Computed values

[hybrid DFT (HSE06)] α-alumina, interstitial nickel, charge +1, spin 1/2, about Ci symmetry, nucleus: O with 4 Al at 1.87 to 2.04 Å and 1 Ni at 2.13 Å, 2.13 Å from the atom with the most spin, mean of 2 alike: net p spin on the atom (in its PAW sphere) = -0.003 electrons
[hybrid DFT (HSE06)] monoclinic HfO2 (space group P21/c), F on O's site next to Sr on Hf's site, charge 0, spin 1/2, on the O site with 3 Hf at a mean 2.08 Å, about C1 symmetry, nucleus: O with 2 Hf at 2.03 to 2.10 Å, 1 O at 2.09 Å and 1 Sr at 2.37 Å, with the most spin (remark: this charge is never the stable one): net p spin on the atom (in its PAW sphere) = 0.481 electrons